Calculated properties

crystal	symmetry	case	functional	result
ZnSrOTe	P6_3mc	(11-20) surface, 8.3 Å film	r2SCAN+D4	surface energy per unit area 0.57 J/m^2
IrZn8	I4/mmm	-	vdW-DF-cx	calculated bandgap energy 0.00 eV
pyrite-type PdSe2	-	Co on the Pd site, 12.5% Co	rev-vdW-DF2	a-axis lattice constant 6.172 angstrom; mean distance between the dopant and its 6 nearest neighbours 2.421 angstrom; change in cell volume per atom -2.608 %
Ga6P3As2Sb	Cm	Sn on the As site (site 2 of 2), 1 in 6	PET-MAD-S 1.6 (machine-learned potential)	energy of substitution 1.83 eV